1. SrNi2As2 (space group I4/mmm, #139), +3% biaxial strain in the (100) plane: optB88-vdW atomic volume 19.3 Å³ per atom
2. Ti2V2CN (space group Imm2, #44): DFT (r2SCAN) atomic volume 12.0 Å³ per atom